Calculated properties

With r2SCAN+rVV10, we obtain for amorphous Si-N-H (39 at.% N and 11 at.% H, balance Si, mass density 2.552 g cm⁻³) (remark: a learned potential made the glass) a modulus of elasticity in tension of 164.405 GPa, an average bond length of 1.894 Å, an E_form of -0.642 eV/atom and a pressure (p) of -1.521 GPa.
With r2SCAN+rVV10, we obtain for amorphous C46H32Si22 at 2.333 g/cm³ (remark: a learned potential made the glass) a modulus of elasticity in tension of 182.657 GPa, an average bond length of 1.805 Å, an E_form of 0.123 eV/atom and a pressure (p) of 2.622 GPa.
Calculations on amorphous Si71H29 at 2.209 g/cm³ with r2SCAN+rVV10 (remark: a learned potential made the glass) yield a modulus of elasticity in tension of 87.658 GPa, an average bond length of 2.328 Å, an E_form of 0.238 eV/atom and a pressure (p) of 4.297 GPa.
Calculations on amorphous Si-H-C (30 at.% H and 8 at.% C, balance Si, mass density 1.875 g cm⁻³) with r2SCAN+rVV10 (remark: a learned potential made the glass) yield a modulus of elasticity in tension of 67.923 GPa, a mean coordination of 3.985, an average bond length of 2.329 Å, an E_form of 0.154 eV/atom and a pressure (p) of -1.295 GPa.
Calculations on amorphous Si–N (76 at.% Si and 24 at.% N, mass density 2.615 g cm⁻³) with r2SCAN+rVV10 (remark: a learned potential made the glass) yield a modulus of elasticity in tension of 152.523 GPa, a mean coordination of 3.757, an average bond length of 2.114 Å, an E_form of -0.219 eV/atom and a pressure (p) of 2.133 GPa.
With r2SCAN+rVV10, we obtain for amorphous Si–C (26 at.% Si and 74 at.% C, mass density 2.284 g cm⁻³) (remark: a learned potential made the glass) a modulus of elasticity in tension of 191.528 GPa, a mean coordination of 3.390, an average bond length of 1.720 Å, an E_form of 0.537 eV/atom and a pressure (p) of -2.061 GPa.